* orthorhombic Hf₃ZrO₈ [Pmm2, no. 25], vanadium-on-hafnium substitution (site 1 of 2), 1 in 6: SCAN (remark: doubtful: it includes the strain energy of another functional's geometry) ΔE_sub 3.97 eV
* triclinic HfZrN₂ [P1̄, no. 2], chlorine-on-nitrogen substitution (next to 4 Hf and 2 Zr), 1 in 16: PET-OMat-S (machine-learned potential) ΔE_sub 4.30 eV
* rhombohedral Mn₂NF [R3̄m, no. 166], oxygen-on-fluorine substitution, 1 in 7: r2SCAN+rVV10 (remark: not the ground state; doubtful) ΔE_sub -0.30 eV
* antiperovskite Sr₃SnO, bismuth-on-tin substitution, 1 in 7: r2SCAN ΔE_sub -0.13 eV